| crystal | symmetry | system | expt. | theory | remark | result |
|---|---|---|---|---|---|---|
| W$_{2}$MoSi$_{6}$ | #21 | - | - | PET-MAD-S 1.6 (machine-learned potential) | - | formation energy -0.30 eV per atom |
| SnSiC2 | R3m | - | - | PET-OMAD-S (machine-learned potential) | - | volume 13.1 Å³ per atom |
| In2SeS | P63mc | sheet, 2 layers | - | r²SCAN+D3(BJ) | doubtful | electron affinity 4.65 eV |
| MnP-type palladium monogermanide (010) | - | 7.2 Å thick | - | DFT (PBE) | - | density of states within about 0.4 eV of the Fermi level 0.433 states/eV per atom |
| Pt$_{3}$CuAl$_{4}$ | #146 | tin-for-aluminum substitution (Sn$_{Al}$) (next to 1 Cu and 6 Pt), dopant: Sn, 6.25% | - | DFT (PBEsol) | - | density of states within about 0.4 eV of the Fermi level 0.245 states/eV per atom |
| diamond cubic Si | Fd-3m | - | longitudinal speed of sound 9101 m/s, or 9.101 km/s, transverse speed of sound 5.34 km/s, Debye temperature 645 K (single crystal, 280 K) | DFT (PBE) | - | longitudinal speed of sound in a polycrystal 8.753 km/s; transverse speed of sound in a polycrystal 5.348 km/s; elastic Debye temperature 643.5 K |
| PaIr$_{3}$ | #123 | neutral protactinium antisite on the iridium site (Pa$_{Ir}$) (site 2 of 2), +2.4% biaxial (001) strain, 32-atom supercell, Ir-rich conditions | - | r2SCAN meta-GGA | doubtful: it includes the strain energy of another functional's geometry | formation energy 5.32 eV |
| CdZn2Se3 | P63mc | Li substituting for Zn (site 1 of 2), 1 in 12 | - | DFT (PBEsol) | - | lattice constant a 4.060 Å; lattice constant c 20.30 Å; mean distance from the doped site to its 4 nearest neighbours 2.503 Å; change in volume per atom -0.136 % |
| B$_{3}$Sb$_{2}$As (100) | #44 | 7.2 Å thick | - | SCAN | doubtful: it includes the strain energy of another functional's geometry | surface energy 1.31 J/m² |
| LiAg | #194 | - | - | DFT (PBEsol) | - | density of states within about 0.2 eV of the Fermi level 0.317 states/eV per atom; mean Fermi velocity 10.25 10⁵ m/s |
| In$_{5}$Al$_{3}$AsPSb$_{6}$ | #6 | - | - | DFT (PBEsol) | doubtful | elastic Debye temperature 231.7 K |
| GaInAsSb | #160 | carbon-for-arsenic substitution (C$_{As}$), 1 out of 7 | - | rev-vdW-DF2 | doubtful: it includes the strain energy of another functional's geometry | substitution energy 2.74 eV |
| VMoN2 | P-6m2 | (11-20) surface, 4.2 Å film | - | DFT-LDA | - | density of states within about 0.2 eV of the Fermi level 0.905 states/eV per atom |
| Na$_{2}$ZnHfO$_{4}$ (010) | #12 | 6.3 Å thick | - | r2SCAN meta-GGA | - | mean distance to the nearest neighbour 2.062 Å; distance between the film's outermost nuclei 5.040 Å; shortest distance between two atoms 1.942 Å |
| ordered Ge$_{0.875}$Si$_{0.125}$ | #156 | - | - | DFT (PBEsol) | - | lattice constant a 3.988 Å; lattice constant c 26.17 Å |
| titanium monosilicide (TiSi) | - | (001)-oriented film, approx. thickness 10 Å, C instead of the outermost Si | - | DFT (PBEsol) | - | mean distance to the nearest neighbour 2.310 Å; height between the outermost atoms 8.401 Å; distance from a replaced site to the nearest atom of the rest of the film 2.109 Å |
| Sn$_{3}$Si$_{8}$Ge | #157 | antimony-for-silicon substitution (Sb$_{Si}$) (next to 1 Si and 3 Sn), dopant: Sb, 4.17% | - | rev-vdW-DF2 | - | theoretical gap between filled and empty levels 0.000 eV |
| PtNiSi$_{2}$ (100) | #31 | 7.0 Å thick | - | PW91 | - | work function 4.89 eV |
| ScInO$_{3}$ (11-20) | #161 | 8.0 Å thick | - | SCAN | - | theoretical smallest direct gap 2.795 eV |
| Li$_{6}$AgZn (10-10) | #166 | 6.5 Å thick | - | r2SCAN meta-GGA | - | density of states within about 0.2 eV of the Fermi level 0.374 states/eV per atom |
| zinc blende hafnium monocarbide (110) | - | 10.7 Å thick | - | DFT (PBE) | - | theoretical band gap 0.17 eV |
| YIn$_{3}$Ga$_{3}$AlN$_{8}$ | #6 | - | - | DFT-LDA | - | volume 13.3 Å³ per atom |
| ordered Sn$_{0.5}$Ge$_{0.5}$O$_{2}$ | #119 | - | - | DFT (PBEsol) | - | theoretical widest gap near the Fermi level 1.242 eV; theoretical gap between filled and empty levels 1.242 eV |
| Cd$_{3}$ZnSe$_{2}$Te$_{2}$ (010) | #8 | 6.6 Å thick | - | DFT (PBE) | - | mean distance to the nearest neighbour 2.608 Å; distance between the film's outermost nuclei 5.076 Å; shortest distance between two atoms 2.425 Å |
| anatase-type zirconium oxide (001) | #141 | 5.3 Å thick | - | HSE06@PBE | - | ionization energy 7.12 eV |
| In$_{3}$Al$_{2}$NAs$_{4}$ | #8 | gallium-for-aluminum substitution (Ga$_{Al}$) (site 2 of 2), 1 out of 6 | - | MACE-MPA-0+D3(BJ) (machine-learned potential) | - | substitution energy 0.21 eV |
| Mg2ZnO3 | Immm | (001) surface, 17.9 Å film | - | rigid-ion Morse (force field) | - | surface energy 1.99 J/m² |
| chalcopyrite copper indium diselenide (110) | - | 4.1 Å thick | - | DFT-LDA | doubtful: it includes the strain energy of another functional's geometry | surface energy 0.47 J/m² |
| Cd2Hg3Se2Te3 | Cm | (010) surface, 6.9 Å film | - | PBE+D4 | doubtful: it includes the strain energy of another functional's geometry | surface energy 0.34 J/m² |
| Li$_{2}$CdPb | #225 | gold-for-cadmium substitution (Au$_{Cd}$), 1 out of 8 | - | DFT (PBE) | doubtful: it includes the strain energy of another functional's geometry | substitution energy -0.33 eV |
| BFO (BiFeO$_{3}$) | #161 | (11-20) surface plane, 5.5 Å thick | - | DFT (PBEsol) | not the ground state | mean distance to the nearest neighbour 1.927 Å; distance between the film's outermost nuclei 4.423 Å; shortest distance between two atoms 1.771 Å |
| ordered Ga$_{0.5}$Al$_{0.5}$P | #160 | neutral aluminum antisite on the gallium site (Al$_{Ga}$), relative to the pure elements, supercell of 28 atoms | - | DFT (PBE) | doubtful: it includes the strain energy of another functional's geometry | formation energy -0.46 eV |